Calculated properties

compound, symmetry, system, theory, result
antiperovskite InLa3N, -, (211) slab, r²SCAN, surface energy σ 1.02 J/m^2
GaZnCuSe3, Cm, -, HSE, total magnetic moment per atom 0.00 μB/atom